We ran r²SCAN on an O atom (bonded to 2 In and 1 Ga at 1.97 to 2.21 Å) in amorphous indium gallium zinc oxide with an atomic ratio of In:Ga:Zn = 2:2:1 (no defects, quench #5) (remark: such values missed their lab check; a learned potential made the glass) and found that its nuclear quadrupole coupling constant C_Q of ¹⁷O is 1.36 MHz and its electric-field-gradient (EFG) asymmetry η is 0.60.
When Cr incorporated on the Si sublattice (CrSi) in α-quartz silicon dioxide (charge 0, spin 1, about C2 symmetry, nucleus: Cr with 4 O at 1.74 Å, part of the defect and with the most spin) is calculated with DD-PBE0 on HSE06 geometries, the local spin population from Voronoi analysis is 1.849 electrons.